We ran G0W0@ωB97X-D3(BJ)//ωB97X-D3(BJ) on gaseous NFCl (name: chlorofluoronitrogen) (remark: not checked against measurements) and found that its IE of occupied level 7, numbered from the top with degenerate levels merged is 14.5 eV, its IE of occupied level 8, numbered from the top with degenerate levels merged is 17.1 eV, its IE of occupied level 9, numbered from the top with degenerate levels merged is 17.8 eV, its IE of occupied level 10, numbered from the top with degenerate levels merged is 18.3 eV, its IE of occupied level 11, numbered from the top with degenerate levels merged is 18.8 eV and its IE of occupied level 12, numbered from the top with degenerate levels merged is 23.4 eV.

We ran PBEsol on r2SCAN+rVV10 geometries on a freestanding HfO$_2$ membrane with (100) faces and 6 cation layers, derived from the polar oIII polymorph (Pca2_1) (polar axis c, 1×2 cell, bare, doped with 1 N for O and 1 F for O per 51 Å² cell, dopants in the second cation layer) (remark: the same calculation in r2SCAN+rVV10 missed its lab check; the doped film is only metastable; the doped film is only metastable with the dopants in the middle) and found that its E$_{seg}$ relative to the film center (negative favors segregation) is -0.133 eV per N.

We ran DD-PBE0 on HSE06 geometries on scandium incorporated on the gallium sublattice neighboring interstitial fluorine in wurtzite GaN (P6$_3$mc, #186) (charge 0, spin 1/2, about Cs symmetry, nucleus: Ga with 4 N at 1.94 to 1.95 Å, 4.15 Å from the atom with the most spin, mean of 2 alike) (remark: this charge is never the stable one; the isotropic part lacks core polarization) and found that its A$_{iso}$(⁶⁹Ga) is -2.58 MHz and its Ga-69 dipolar hyperfine constant A$_{dip}$ (A∥ = A$_{iso}$ + 2A_dip) is 1.76 MHz.

When the metal atom (of those within 4 Å) whose 1s level changes most at interstitial H (charge +1) in amorphous phase of In-Ga-Zn-O with 3:1:1 cation stoichiometry is calculated with HSE06 ΔSCF on r2SCAN geometries (remark: not checked against measurements; a learned potential made the glass; without the cell's charged background, about 0.2 eV higher per unit of positive charge), the avg. ΔBE(Ga 2p) (4 Ga sites, vs. mean Ga BE of the defect-free film) is 0.15 eV, the Ga 2p XPS binding-energy shift from the element's average in the defect-free film (lowest of 4 sites occupied by Ga) is -0.01 eV and the maximum ΔE$_B$(Ga 2p) over 4 Ga-occupied sites, referenced to the mean for Ga in the defect-free film is 0.29 eV.

We ran collision theory for hard spheres 5 Å across on the gas-phase ligand exchange Co(Me-amd)2 + AlCl3 → Co(Me-amd)Cl + Al(Me-amd)Cl2 (Me-amd: N,N'-dimethylacetamidinate) (remark: not checked against measurements; no saddle was found, and the real rate may be far lower; the pair may be trapped as a complex) and found that its log10 rate constant (upper bound, cm3 molecule-1 s-1, 100 °C, high-P limit) is -9.6, its log10 rate constant (upper bound, cm3 molecule-1 s-1, 200 °C, high-P limit) is -9.6, its log10 rate constant (upper bound, cm3 molecule-1 s-1, 300 °C, high-P limit) is -9.5 and its log10 rate constant (upper bound, cm3 molecule-1 s-1, 400 °C, high-P limit) is -9.5.

When beryllium incorporated on the indium sublattice neighboring a phosphorus-site vacancy in ZB InP (charge 0, Cs symmetry, local vibrational mode: the 9th highest of 9, in a phonon gap) is calculated with r2SCAN meta-GGA, the fraction of the mode's kinetic energy on a P atom 2.17 Å from the defect's Be atom (largest fraction among 3 such atoms) is 0.32, the mode KE fraction on one P at 2.17 Å from defect Be (2nd highest of 3 values) is 0.26, the proportion of the vibrational mode's kinetic energy localised on the beryllium of the defect is 0.10 and the 3rd highest kinetic energy distribution (KED) fraction among the 3 phosphorus atoms 2.17 Å from the defect's beryllium is 0.03.

We ran r2SCAN+rVV10//rev-vdW-DF2 on splitting of CoH(PF$_3$)$_3$* into co-products CoH(PF$_3$)$_2$* and PF$_3$* on the (0001) face of cobalt (remark: this method puts whole depositions too far uphill) and found that its reaction energy relative to isolated adsorbed species, without coadsorbate interactions is 0.01 eV.

We ran LAK on r2SCAN geometries on an O atom (bonded to 1 In and 3 Zn; 3.16 Å from the defect) at an O vacancy (charge 0; the missing O was bonded to 1 In and 3 Zn; nearest metals Zn at 1.6 Å, Zn at 2.1 Å, Zn at 2.3 Å, In at 2.6 Å and Zn at 3.3 Å) in a-In-Zn-O (cation ratio In:Zn = 1:5) (remark: such values missed their lab check; a learned potential made the glass; the sign means little, as η is near 1) and found that its oxygen-17 quadrupolar coupling C_Q is 1.04 MHz.

We ran harmonic transition-state theory on optB88-vdW//rev-vdW-DF2 on the reaction MoOBr* → MoBr* + O* on Si-terminated hexagonal MoSi2(10-11) (remark: the same calculation in rev-vdW-DF2 missed its lab check on barriers) and found that its lg(k$_{fwd}$/s⁻¹) at 200 °C is 8.6, its lg(k$_{fwd}$/s⁻¹) at 300 °C is 9.4, its lg(k$_{fwd}$/s⁻¹) at 400 °C is 9.9 and its log10 of the backward rate constant in site⁻¹ s⁻¹ at 300 °C and unit coverages is 10.0.

When gaseous WF5(thf) (name: pentafluoro(tetrahydrofuran)tungsten) is calculated with ωB97M-V//ωB97X-D3(BJ) (remark: not checked against measurements), the electron affinity (adiabatic) is 1.65 eV.

We ran ωB97M-V/C-PCM//B3LYP-D4 on the hydrolytic cleavage of the Si-O bond in aqueous Si(CH$_3$)(OH)$_2$-OSiH$_3$ (a cluster representing a low-k OSG dielectric) (alternative direct route with no adduct rather than the lowest route found, in neat water with 6 additional explicit waters) (remark: this method missed its lab check) and found that its activation free energy at 25 °C (largest rise from the reactants or any earlier minimum) is 113.4 kJ mol⁻¹.

We ran optB88-vdW//rev-vdW-DF2 on the splitting of Ni acetylacetonate, Ni(acac)*, into Ni* and acac* on Ni/Si-terminated NiSi(111) (acac: acetylacetonate) (remark: the same calculation in rev-vdW-DF2 missed its lab check; no saddle was found on the path) and found that its activation energy along the proposed path, from the adsorbed reactant is 0.12 eV.